| formula | symmetry | case | theory | near-Fermi-level density of states (DOS, window half-width ≈ 0.2 eV) [states/eV per atom] |
|---|---|---|---|---|
| Co2Sb3 | R-3c | (10-11) surface, 10.5 Å film | DFT (r2SCAN) | 0.811 |